Q: What does MACE-MPA-0 (machine-learned potential) give for monoclinic Cu2CdGeSe3Te [Cm, monoclinic] (+1% axial strain in the [010] direction) (remark: without LO-TO splitting)?
A: The top optical phonon is 224 cm⁻¹.

Q: What does PBEsol give for rhombohedral potassium lithium phosphide K2LiP [R3m, rhombohedral] (remark: doubtful)?
A: The lattice constant c is 19.26 Å.

Q: What does r2SCAN+D3(BJ)-ATM give for hexagonal intermetallic BaPt4Au [P-6m2, hexagonal]?
A: The volume is 19.7 Å³ per atom.

Task: estimate the SevenNet-l3i5 (machine-learned potential) result for rhombohedral cesium potassium platinum hydride CsKPtH2 [R3m, rhombohedral].
Answer: volume 30.3 Å³ per atom

Task: estimate the r2SCAN result for D022 NbAl3.
Answer: volume 15.8 Å³ per atom

Q: What does GAM give for orthorhombic Ti2N2O [Cmc21, orthorhombic]?
A: The shear modulus (Hill average) is 31.98 GPa, the Young's modulus (Hill average) is 86.35 GPa, the Poisson's ratio (Hill average) is 0.350, the longitudinal speed of sound in a polycrystal is 7.054 km/s and the transverse speed of sound in a polycrystal is 3.389 km/s.

Task: estimate the optB88-vdW result for 1T-SnSe2 [P-3m1].
Answer: lowest optical phonon at the zone centre (negative if imaginary) 117.3 cm⁻¹

Task: estimate the r2SCAN result for Zn6HfO8 [Fm-3m] (remark: doubtful: two programs disagree under PBEsol).
Answer: static permittivity 25.0